crystal  space group  system  theory  remark  result
monoclinic HfO2  P21/c  Os on Hf's site, net spin 0 μB at charge -2 and 1 μB at charge -3  HSE  one charge is never the lowest (negative U)  ΔQ (-2/-3) 17.91 amu^½ Å; ΔR_max between charge states -2 and -3 1.23 Å
Si2N2O  Cmc21  vacancy of N, net spin 0 μB at charge +3 and 1 μB at charge +2  DD-r2SCAN  the same atoms are lower as another defect; one charge is never the lowest (negative U)  ΔQ (+3/+2) 5.74 amu^½ Å; ΔR_max between charge states +3 and +2 0.81 Å
interstitial O near the interface of amorphous Al2O3 on amorphous InGa3Zn2O8  -  2.9 Å into the amorphous Al2O3 from interface 2, bonded to 2 O at charge +2, bonded to 3 Al at charge -2  HSE  one site in one model; the glass itself may hold the carrier; this method missed its lab check; includes rebonding  ΔQ (0/-2) 8.9 amu^½ Å
monoclinic ZrO2  P21/c  Li on Zr's site, net spin 0 μB at charge -1 and 1 μB at charge -2  DD-r2SCAN  one charge is never the lowest (negative U)  ΔQ (-1/-2) 6.22 amu^½ Å; ΔR_max between charge states -1 and -2 0.88 Å